According to HSE06+D3(BJ), Ti_Ta in 1T-tantalum disulphide (1 in 9) has an energy of substitution of -1.04 eV.
According to HSE06+D3(BJ), Si_Ga in In2GaSe3 [C2/m] (1 in 6) (remark: doubtful: it includes the strain energy of another functional's geometry) has an energy of substitution of 1.91 eV.
According to vdW-DF-C09, Ga_Mn (next to 4 Co and 4 Mn) in Mn2CoAl [F-43m] (1 in 16) (remark: doubtful: it includes the strain energy of another functional's geometry) has an energy of substitution of -1.00 eV.
According to r2SCAN+rVV10, Pb_Ag in CsAgTeS3 [P21/c] (1 in 4) (remark: doubtful) has an energy of substitution of 0.60 eV.
According to r2SCAN+D3(BJ), As substituting for Si (next to 1 Ge, 4 Si and 5 W) in W3GeSi5 [Fmm2] (1 in 15) (remark: doubtful: it includes the strain energy of another functional's geometry) has an energy of substitution of 1.29 eV.
At the LDA level, Cu_Sn in ordered AgSn0.5Si0.5Te2 [Fmm2] (1 in 4) (remark: doubtful: it includes the strain energy of another functional's geometry) shows an energy of substitution of 0.90 eV.
At the PBEsol level, Ag_Au in Rh3AuZn4 [Pmmm] (1 in 4) shows an energy of substitution of 0.31 eV.
According to SevenNet-0 (machine-learned potential), Mn_Ti (6-fold site) in Ti3Fe4P4 [Immm] (1 in 9) has an energy of substitution of 1.77 eV.
At the r2SCAN level, F_O (site 1 of 2) in Na5PuO6 [C2/m] (1 in 18) (remark: doubtful: it includes the strain energy of another functional's geometry) shows an energy of substitution of -1.99 eV.
At the r2SCAN+SOC level, La_Ca in Ca2Zn7Al [P-4m2] (1 in 8) (remark: doubtful: it includes the strain energy of another functional's geometry) shows an energy of substitution of -0.76 eV.
According to r2SCAN+D3(BJ), Y_La in La2PbI2 [P-3m1] (1 in 14) has an energy of substitution of 0.32 eV.
At the r2SCAN-L level, Mo_V in VNi2Si3 [P-4m2] (1 in 4) (remark: doubtful: it includes the strain energy of another functional's geometry) shows an energy of substitution of 0.94 eV.
At the r2SCAN+D3(BJ)+SOC level, Hf_Ti (next to 1 Ru) in Ti4TaRu [C2/m] (1 in 24) (remark: doubtful: it includes the strain energy of another functional's geometry) shows an energy of substitution of 0.44 eV.
At the HSE06 level, S_O (4-fold site) in Ni3O8 [R-3] (1 in 24) (remark: not the ground state; doubtful: it includes the strain energy of another functional's geometry) shows an energy of substitution of 0.64 eV.
At the PET-OMat-S (machine-learned potential) level, Sr_Ca in Ca2NI [P63/mmc] (1 in 16) shows an energy of substitution of 0.27 eV.
According to HSE06, Zn_Ga in La4GaSn3 [Pmm2] (1 in 4) has an energy of substitution of 0.81 eV.
At the SevenNet-l3i5 (machine-learned potential) level, Mg_Zn in La2CoZnBi [P4/mmm] (1 in 6) shows an energy of substitution of 0.24 eV.
According to TM, Fe substituting for Rh in ZrRhP [Pnma] (1 in 8) (remark: doubtful: it includes the strain energy of another functional's geometry) has an energy of substitution of 0.90 eV.
According to r2SCAN+D3(BJ)-ATM, B_C in antiperovskite Y3AlC (1 in 8) has an energy of substitution of 1.91 eV.
At the PET-OMat-S+D3(BJ) (machine-learned potential) level, Rb_Ba in monoclinic Ba2BiTaO6 (1 in 8) shows an energy of substitution of 2.80 eV.
At the MS-B86bl level, Bi_Y in CsYZnTe3 [Cmcm] (1 in 6) (remark: doubtful: it includes the strain energy of another functional's geometry) shows an energy of substitution of 3.51 eV.
At the r2SCAN level, Mn_Cr in LaCr2Si2C [P4/mmm] (1 in 8) (remark: doubtful: it includes the strain energy of another functional's geometry) shows an energy of substitution of -0.78 eV.
At the PBEsol level, Lu_La in La2Zn3Al6 [P31m] (1 in 6) shows an energy of substitution of 0.71 eV.
At the HSE06 level, In_Mg in magnesium carbodiimide [P63/mmc] (1 in 18) (remark: doubtful: it includes the strain energy of another functional's geometry) shows an energy of substitution of 4.65 eV.